Q: What does RPBE//PBE0-D3(BJ) give for the gas-phase reaction CH3CH(OH)CH2NCH2 → CH3CHOH + CH2NCH2 (remark: not checked against measurements)?
A: The heat of reaction, ΔH, at 298 K is 250.6 kJ/mol.

Q: What does BEEF-vdW on rescaled rev-vdW-DF2 geometries give for H diffusion toward the bulk at the Rh(111) surface (most weakly bound atom of a 10.6 atoms/nm² H adlayer (6 per cell), the rest remaining adsorbed, from its most stable subsurface site within 2.15 Å of the surface to its most stable site at a depth of 2.15–4.3 Å) (remark: not checked against measurements)?
A: The overall electronic energy barrier (w/o ZPVE) is 0.49 eV.

Task: estimate the DFT (r2SCAN) result for an O atom (bonded to 3 In; 2.77 Å from the defect) at an O vacancy holding two H (charge +2; as one H on metal and a hydroxyl; the missing O was bonded to 2 In and 2 Zn; nearest metals Zn at 1.7 Å, Zn at 1.9 Å, In at 2.9 Å, In at 3.4 Å and Ga at 3.5 Å) in a-InGaZnO4 cooled at a rate of 270 × 10¹² K/s (remark: not checked against measurements; a learned potential made the glass; includes a lasting rearrangement of the glass; without the cell's charged background, about 0.2 eV higher per unit of positive charge; with the core hole its sign may differ).
Answer: O 1s XPS binding energy shift (initial-state approximation) referenced to the mean of all O sites in the defect-free film -0.73 eV and O 1s binding energy shift in the initial-state approximation, relative to the same atom without the defect -0.13 eV

Task: estimate the r²SCAN+rVV10 result for the band of the symmetric C-H stretch of CH3 bonded to C (3 modes per cell) at the reacting site after the step N-H* + Hf(NEtMe)4 → N-Hf(NEtMe)3* + HNEtMe on AlN(10-10) passivated with one NH2 group on every outermost Al and one H atom on every outermost N (slab model with a cell area of 0.9 nm²) (remark: noisy force constants; the product may have lower forms).
Answer: harmonic vibrational frequency of the band's lowest mode 3009 cm⁻¹ and ω_harm (highest mode of the band) 3019 cm⁻¹

Task: estimate the harmonic transition-state theory on r²SCAN+rVV10//rev-vdW-DF2 result for the reaction SiH3I* → SiH2I* + H* on Si/Ti-terminated C54-TiSi2(131) (axes a < b < c) (remark: the same calculation in rev-vdW-DF2 missed its lab check on barriers; it probably has a faster way to split).
Answer: decadic logarithm of the forward rate coefficient in s⁻¹ at 200 °C 13.0, decadic logarithm of the forward rate coefficient in s⁻¹ at 300 °C 13.1, decadic logarithm of the forward rate coefficient in s⁻¹ at 400 °C 13.1, log10 of the site-normalized backward rate constant in s⁻¹ at unit coverages, 300 °C 8.9 and log10 of the reaction probability per gas-surface collision at 300 °C 0.0

Q: What does ωB97M-V//r²SCAN+rVV10 give for the reaction Fe* + AlCl3(g) → [1 Al in Fe's place]* + FeCl3(g) at a top Fe atom (originally bonded to 5 O) on bare α-Fe2O3(01-12) (1.35 nm² cell) (remark: not checked against measurements)?
A: The ΔE of the conversion reaction is -0.65 eV.

Task: estimate the r²SCAN+rVV10 result for a single Cu adatom on Ta(110) with Pb in a quarter of its top layer (remark: not checked against measurements; the added element's arrangement is assumed).
Answer: hopping barrier along the easiest diffusion direction 0.873 eV and exchange-mechanism migration barrier of the adatom at the surface 0.861 eV

Task: estimate the rev-vdW-DF2 result for W(CH3)4 adsorbed on Si-terminated tetragonal WSi2(112) (remark: this method missed its lab check; some starts fell apart, so it may be short-lived).
Answer: energy of formation from W(s), CH4(g) and H2(g) 3.33 eV

Task: estimate the binary-encounter-Bethe (BEB) theory on Hartree-Fock orbitals with an ωB97M-V threshold result for gaseous RhOBr (name: bromooxorhodium) (remark: not checked against measurements; its ionization threshold is unsure; Hartree-Fock's electronic state may differ from DFT's).
Answer: total electron-impact ionization cross section at 10 eV 0.0182 Å², total electron-impact ionization cross section at 12 eV 0.565 Å², total electron-impact ionization cross section at 15 eV 1.81 Å², total electron-impact ionization cross section at 20 eV 4.02 Å², total electron-impact ionization cross section at 30 eV 6.94 Å² and total electron-impact ionization cross section at 50 eV 9.30 Å²

Task: estimate the PBE0-D3(BJ) result for gaseous NbF5(NHMe2).
Answer: magnitude of the dipole moment 4.89 D, HOMO energy level -9.33 eV, calculated HOMO-LUMO energy gap 6.90 eV, ZPE 283.1 kJ/mol, standard entropy S° at 298 K 450 J/(mol K) and harmonic wavenumber of the most intense infrared absorption 670 cm⁻¹

Task: estimate the r²SCAN+rVV10 result for individual Sb atom on a substrate-free, vacancy-free h-BN single layer (at its adsorption site).
Answer: q_Bader(Sb) 0.02 e, Hirshfeld spin moment of Sb 2.83 μB, total spin moment M_tot 3 μB, shortest antimony–nitrogen distance 3.52 Å and shortest antimony–boron distance 3.73 Å

Task: estimate the r²SCAN+rVV10 result for a surface Al atom (bonded to 3 O, and to Cl of the adsorbate; 0.2 Å above the adsorbate-free surface's top heavy atom; one of 3 alike) beside reacted SiHCl3 (split into Cl2HSi (on Al and O) and Cl (on Al)) on bare α-Al2O3(0001) (coverage 0.73 per nm²) (remark: other products may be lower).
Answer: Al-O bond length (min) 1.70 Å, maximum bond distance r_max(Al–O) 1.72 Å and substrate–adsorbate bond distance d(Al–Cl) 2.37 Å